DFT results

Y3GeTe2 in C2/m, P substituting for Te (site 1 of 3), 1 in 12 / DFT-LDA / electronic DOS in a window of about ±0.4 eV centered on the Fermi energy: 0.304 states/eV per atom
SnMgSb in #1, neutral Mg-site vacancy (site 1 of 2), 24-atom supercell, elemental reference states / r2SCAN meta-GGA (remark: doubtful) / defect formation enthalpy ΔHf: 2.11 eV